Computed values

PBEsol run on C2SiZr (P6_3mc) finished: bulk elastic modulus = 166 GPa
PBEsol run on L12 YAl3 (Pm-3m) finished: bulk elastic modulus = 81 GPa
MACE-MPA-0 (machine-learned potential) run on rock-salt mercuric sulfide finished: bulk elastic modulus = 69 GPa; vs experiment: HgS (α (cinnabar), P3121): bulk modulus = 19.4 GPa (298 K)
LDA run on body-centered cubic tantalum metal finished: bulk elastic modulus = 222 GPa; vs experiment: bulk modulus = 196.3 GPa (bcc, polycrystal, 298 K)